Simulation summary

cyclododecasulfur (sulfur), at a pressure of 6 GPa
functional: r²SCAN+D3(BJ)
electron effective mass: 0.44 electron masses

thortveitite-type Mg2As2O7 (space group C2/m), +1% uniaxial strain along [010]
functional: HSE06 hybrid DFT
electron effective mass: 0.41 electron masses

BaMgLa2O5 (space group Immm)
functional: rSCAN
electron effective mass: 0.85 electron masses

monoclinic ordered WS0.75Se1.25 (space group Pm)
functional: MS2
remark: doubtful
electron effective mass: 0.52 electron masses

alpha-silver gallium oxide (space group R-3m), +2.25% biaxial strain in (0001), no Poisson relaxation
functional: r2SCAN meta-GGA
electron effective mass: 0.33 electron masses

wurtzite-derived Mg2PN3, +2.4% biaxial strain in (100), no Poisson relaxation
functional: DFT (PBEsol)
electron effective mass: 0.37 electron masses

monoclinic PbCdLi2O4 (space group P2/m)
functional: WC
electron effective mass: 0.30 electron masses

monoclinic Ti2In2O7 (space group C2/m)
functional: r2SCAN meta-GGA
remark: doubtful
electron effective mass: 0.88 electron masses

Mg2SnZnO4 (space group P2/m)
functional: TM
remark: doubtful
electron effective mass: 0.65 electron masses

beta-germanium nitride (space group P63/m), +2.4% shear deformation between [1-100] and [11-20]
functional: MS0
electron effective mass: 0.24 electron masses

SrHfO3 (space group Cmcm)
functional: DFT (PBEsol)
electron effective mass: 0.55 electron masses

triclinic C2F6Hg2O6S2 (space group P-1), at a pressure of 1.5 GPa
functional: HSE06+D3(BJ)
remark: doubtful
electron effective mass: 5.08 electron masses

orthorhombic Sc2S2Te (space group Immm)
functional: EV93
electron effective mass: 0.86 electron masses

tetragonal carbon disulfide (space group P42/mnm), (001) biaxial strain, ε = +0.75%
functional: vdW-DF
remark: doubtful
electron effective mass: 1.71 electron masses

rhombohedral LiBrI6 (space group R-3m)
functional: DFT (PBEsol)
electron effective mass: 0.17 electron masses

monoclinic BiCuBaS3 (space group P21/m)
functional: r2SCAN meta-GGA
electron effective mass: 0.44 electron masses